Computed values

Compound, Symmetry, Method, Remark, Result
KNa11Rh6F36, "P1, no. 1", DFT (r2SCAN), the magnetic order is undecided, magnetic moment 0.11 μB per atom
Li2TlCa4InO8, "P4mm, no. 99", r2SCAN+rVV10, -, formation energy -2.38 eV per atom